Calculated properties

| Formula | Space group | Method | Remark | Highest phonon wavenumber at q = 0 (without LO–TO splitting) [cm-1] |
|---|---|---|---|---|
| ordered ZnS0.8Se0.2 | R3m | Stillinger-Weber (force field) | without LO-TO splitting | 467 |
| FeCoPt2 | Pmmm | PET-OMat-S (machine-learned potential) | without LO-TO splitting | 250 |
| AuCuSn2 | P-3m1 | PET-OMAD-S (machine-learned potential) | without LO-TO splitting | 208 |
| ordered In0.75Ga0.25Se0.75S0.25 | Pm | PET-OMat-S+D3(BJ) (machine-learned potential) | without LO-TO splitting | 282 |
| Mg4GaBi | R-3m | PET-MAD-S 1.6 (machine-learned potential) | without LO-TO splitting | 254 |
| YLuSe2F2 | R-3m | DFT (PBE) | without LO-TO splitting | 414 |
| CuZnSe2 | R3m | PET-OMAD-S (machine-learned potential) | without LO-TO splitting | 215 |
| PbZnSeTe | R3m | PET-MAD-S 1.6+D3(BJ) (machine-learned potential) | without LO-TO splitting | 223 |
| Ti2W3 | C2/m | EAM (force field) | without LO-TO splitting | 294 |
| HfZrSn2S8 | Pm | PET-OMAD-S+D3(BJ) (machine-learned potential) | without LO-TO splitting | 337 |
| InAlO3 | C2/m | DFT (PBE) | without LO-TO splitting | 760 |
| TiTaAl4 | P2/m | PET-OMat-S (machine-learned potential) | without LO-TO splitting | 349 |